Compound & System & Theory & Remark & ¹⁷O NMR quadrupolar coupling parameter C_Q [MHz] \\
\hline
amorphous-phase InGaZnO$_4$ & O atom (bonded to 2 Ga and 1 Zn; 3.91 Å from the defect) at an O vacancy (charge +2; the missing O was bonded to 2 Ga and 1 Zn; nearest metals Zn at 1.9 Å, Ga at 2.1 Å, Ga at 2.7 Å, In at 3.6 Å and Ga at 3.8 Å) & HSE06 on r2SCAN geometries & such values missed their lab check; a learned potential made the glass; includes a lasting rearrangement of the glass & 4.80 \\